- MgHfFe$_{4}$ in F$\bar{4}$3m: r2SCAN V/N 14.2 A^3/atom
- CaBi2HfO6 in R3: HSE06 length of lattice vector a 5.929 Å, lattice parameter c 15.06 Å, density ρ 7.956 g/cm3, nearest-neighbor distance averaged over all atoms 2.136 Å, mean nearest-neighbour (NN) distance of bismuth for a coordination number of 6 2.425 Å
- Rb2NaRhBr6 in P-3m1: r2SCAN formation enthalpy -1.51 eV atom⁻¹
- HgAl$_{2}$SeTe$_{3}$ in P1: vdW-DF-cx hole effective mass (harmonic mean over directions) 0.282 mₑ